formula & symmetry & method & result \\
\hline
Ca2 Ga2 La1 Ni4 & C2/m, no. 12 & r2SCAN meta-GGA & main component V$_{zz}$ of the EFG tensor at Ca -2.02 ×10²¹ V/m²; Ca quadrupolar asymmetry parameter η$_{Q}$ 0.83; magnitude of the Ca quadrupole coupling constant 2.00 MHz; Ca NQR frequency ν$_{NQR}$ (highest line) 0.396 MHz; main component V$_{zz}$ of the EFG tensor at La -13.8 ×10²¹ V/m²; La quadrupolar asymmetry parameter η$_{Q}$ 0.26 \\
P1 Pt1 Sn1 & P2$_{1}$/c, no. 14 & r2SCAN meta-GGA & main component V$_{zz}$ of the EFG tensor at Sn -7.97 ×10²¹ V/m²; Sn quadrupolar asymmetry parameter η$_{Q}$ 0.39; main component V$_{zz}$ of the EFG tensor at P 6.22 ×10²¹ V/m²; P quadrupolar asymmetry parameter η$_{Q}$ 0.13 \\
Cd1 Cs1 F5 Pd1 & Imma, no. 74 & r2SCAN meta-GGA & main component V$_{zz}$ of the EFG tensor at Cs -5.43 ×10²¹ V/m²; Cs quadrupolar asymmetry parameter η$_{Q}$ 0.42; magnitude of the Cs quadrupole coupling constant 0.451 MHz; Cs NQR frequency ν$_{NQR}$ (highest line) 0.095 MHz; main component V$_{zz}$ of the EFG tensor at Cd 5.02 ×10²¹ V/m²; Cd quadrupolar asymmetry parameter η$_{Q}$ 0.66 \\
Ag2 Ce1 S3 & Cmmm, no. 65 & r2SCAN meta-GGA & main component V$_{zz}$ of the EFG tensor at Ag -3.38 ×10²¹ V/m²; Ag quadrupolar asymmetry parameter η$_{Q}$ 0.35 \\
Ge1 Ni6 Zn1 & P$\bar{6}$m2, no. 187 & r2SCAN meta-GGA & main component V$_{zz}$ of the EFG tensor at Zn -0.40 ×10²¹ V/m²; Zn quadrupolar asymmetry parameter η$_{Q}$ 0.34; magnitude of the Zn quadrupole coupling constant 1.19 MHz; Zn NQR frequency ν$_{NQR}$ (highest line) 0.351 MHz; main component V$_{zz}$ of the EFG tensor at Ge -1.65 ×10²¹ V/m²; Ge quadrupolar asymmetry parameter η$_{Q}$ 0.42 \\
C$_{6}$H$_{6}$AgNO$_{4}$ & P2$_{1}$/c, no. 14 & r2SCAN+rVV10 & main component V$_{zz}$ of the EFG tensor at Ag 12.6 ×10²¹ V/m²; Ag quadrupolar asymmetry parameter η$_{Q}$ 0.84; main component V$_{zz}$ of the EFG tensor at N 3.88 ×10²¹ V/m²; N quadrupolar asymmetry parameter η$_{Q}$ 0.03; magnitude of the N quadrupole coupling constant 1.92 MHz; N NQR frequency ν$_{NQR}$ (highest line) 1.45 MHz \\
Ag3 Ca1 Y1 & Cmcm, no. 63 & r2SCAN meta-GGA & main component V$_{zz}$ of the EFG tensor at Ca 0.60 ×10²¹ V/m²; Ca quadrupolar asymmetry parameter η$_{Q}$ 0.30; magnitude of the Ca quadrupole coupling constant 0.594 MHz; Ca NQR frequency ν$_{NQR}$ (highest line) 0.126 MHz; main component V$_{zz}$ of the EFG tensor at Y -1.69 ×10²¹ V/m²; Y quadrupolar asymmetry parameter η$_{Q}$ 0.20 \\
Al1 Bi1 Br6 & P$\bar{1}$, no. 2 & r2SCAN+rVV10 & main component V$_{zz}$ of the EFG tensor at Bi -44.8 ×10²¹ V/m²; Bi quadrupolar asymmetry parameter η$_{Q}$ 0.24; magnitude of the Bi quadrupole coupling constant 457 MHz; Bi NQR frequency ν$_{NQR}$ (highest line) 75.9 MHz; main component V$_{zz}$ of the EFG tensor at Al -0.93 ×10²¹ V/m²; Al quadrupolar asymmetry parameter η$_{Q}$ 0.28 \\
Cr5 Sb4 & I4/m, no. 87 & r2SCAN meta-GGA & main component V$_{zz}$ of the EFG tensor at Sb 8.56 ×10²¹ V/m²; Sb quadrupolar asymmetry parameter η$_{Q}$ 0.15; magnitude of the Sb quadrupole coupling constant 112 MHz; Sb NQR frequency ν$_{NQR}$ (highest line) 33.6 MHz \\
InTi4N2S & P-6m2 & r2SCAN meta-GGA & main component V$_{zz}$ of the EFG tensor at In -23.9 ×10²¹ V/m²; In quadrupolar asymmetry parameter η$_{Q}$ 0.00; magnitude of the In quadrupole coupling constant 446 MHz; In NQR frequency ν$_{NQR}$ (highest line) 74.4 MHz; main component V$_{zz}$ of the EFG tensor at N 0.05 ×10²¹ V/m²; N quadrupolar asymmetry parameter η$_{Q}$ 0.00 \\
K2Mg(CO3)2 & R-3m & r2SCAN meta-GGA & main component V$_{zz}$ of the EFG tensor at K 2.11 ×10²¹ V/m²; K quadrupolar asymmetry parameter η$_{Q}$ 0.00; magnitude of the K quadrupole coupling constant 3.08 MHz; K NQR frequency ν$_{NQR}$ (highest line) 1.54 MHz; main component V$_{zz}$ of the EFG tensor at Mg 0.55 ×10²¹ V/m²; Mg quadrupolar asymmetry parameter η$_{Q}$ 0.01 \\
Nb3VMn8 & P1 & r2SCAN meta-GGA & main component V$_{zz}$ of the EFG tensor at V -1.89 ×10²¹ V/m²; V quadrupolar asymmetry parameter η$_{Q}$ 0.23; magnitude of the V quadrupole coupling constant 2.37 MHz; V NQR frequency ν$_{NQR}$ (highest line) 0.505 MHz \\